Simulation summary

Q: What does AM05 give for a NaPoSe2(0 0 1) slab [I4_1/amd] (11.9 Å thick layer) (remark: doubtful: it includes the strain energy of another functional's geometry)?
A: The surface energy σ is 0.35 J/m^2.

Task: estimate the r2SCAN meta-GGA result for the V_Fe× defect in WMnFe4 [F-43m] (cell size N_atoms = 24).
Answer: density of states within about 0.4 eV of the Fermi energy 0.604 states/eV per atom, spin polarization P close to the Fermi level -15.54 %, total spin magnetic moment of the cell 46.22 μ_B and largest single-site spin moment (m_max) 3.550 μ_B